DD-r2SCAN gives a Ga substitutional neighboring Na at an interstitial site in Si-I (most stable geometry for each charge state) a relaxation volume (charge 0) of 16.8 Å³, a slope of the formation energy with tensile biaxial strain in the (001) plane (charge 0) of -131 meV/%, a slope of the formation energy with tensile strain under uniaxial stress along [110] (charge 0, minimum over orientations) of -63 meV/% and a slope of the formation energy with tensile strain under uniaxial stress along [110] (charge 0, maximum over orientations) of -60 meV/%.